Calculated properties

| crystal | symmetry | case | theory | remark | result |
|---|---|---|---|---|---|
| α-quartz SiO2 | P3221 | C on Si's site next to Sn on Si's site, charge +1, spin 1/2, about C1 symmetry, nucleus: Si with 4 O at 1.61 to 1.62 Å, 3.44 Å from the atom with the most spin | r2SCAN on HSE06 geometries | - | Voronoi atomic spin population ρ 0.000 electrons |
| α-Al₂O₃ | R3̄c | C at the Al position (C_Al), charge +3, spin 1, about C1 symmetry, nucleus: Al with 6 O at 1.83 to 1.99 Å, 1.85 Å from the atom with the most spin | HSE | - | Voronoi atomic spin population ρ -0.009 electrons; s-orbital spin population in the atom's PAW sphere -0.003 electrons; p-orbital spin population in the atom's PAW sphere -0.005 electrons; atomic d spin population ρ_d (PAW sphere) -0.001 electrons |
| GaN | - | Ti interstitial (Tiᵢ), charge +1, spin 3/2, about C3v symmetry, nucleus: Ti with 6 N at 2.18 to 2.38 Å and 6 Ga at 2.34 to 2.56 Å, part of the defect and with the most spin | HSE | the ground state is unsure | Voronoi atomic spin population ρ 1.954 electrons; s-orbital spin population in the atom's PAW sphere 0.015 electrons; p-orbital spin population in the atom's PAW sphere 0.019 electrons; atomic d spin population ρ_d (PAW sphere) 1.849 electrons |
| monoclinic HfO2 | P21/c | interstitial Ru, charge +2, spin 1, about Ci symmetry, nucleus: Hf with 7 O at 2.02 to 2.29 Å, 4.73 Å from the atom with the most spin, mean of 2 alike | PBEsol on HSE06 geometries | the ground state is unsure | Voronoi atomic spin population ρ 0.008 electrons |
| 4H-SiC | - | P-C pair (P_Si–Cᵢ), 4H polytype, charge +1, spin 1, on the hexagonal site of Si, about Cs symmetry, nucleus: Si with 4 C at 1.82 to 1.90 Å, 2.56 Å from the atom with the most spin | PBEsol on HSE06 geometries | - | Voronoi atomic spin population ρ 0.042 electrons |
| β-Si3N4 | P63/m | P on Si's site next to a vacancy of N, charge +1, spin 1/2, on the N site with 3 Si at a mean 1.74 Å, about C1 symmetry, nucleus: Si with 3 N at 1.72 to 1.75 Å, 3.1 Å from the atom with the most spin | HSE | this charge is never the stable one | Voronoi atomic spin population ρ 0.142 electrons; s-orbital spin population in the atom's PAW sphere 0.015 electrons; p-orbital spin population in the atom's PAW sphere 0.035 electrons; atomic d spin population ρ_d (PAW sphere) 0.010 electrons |
| monoclinic ZrO₂ | - | Sn at the Zr position (Sn_Zr), charge +1, spin 1/2, about C1 symmetry, nucleus: Sn with 7 O at 2.03 to 2.41 Å, part of the defect, 2.17 Å from the atom with the most spin | PBEsol on HSE06 geometries | - | Voronoi atomic spin population ρ -0.005 electrons |
| Si | - | C-F pair (Cᵢ–Fᵢ), charge 0, spin 1/2, about Cs symmetry, nucleus: Si with 4 Si at 2.32 to 2.36 Å, 3.29 Å from the atom with the most spin, mean of 2 alike | DD-PBE0 on HSE06 geometries | sensitive to the k-mesh | Voronoi atomic spin population ρ 0.034 electrons |